Calculated properties

Calculations on TaV$_{2}$Ru in No. 216 with r2SCAN+SOC yield a DOS within ~0.2 eV of E$_{F}$ of 0.639 states/eV per atom and a Fermi-surface average of v$_{F}$ of 4.316 10⁵ m/s.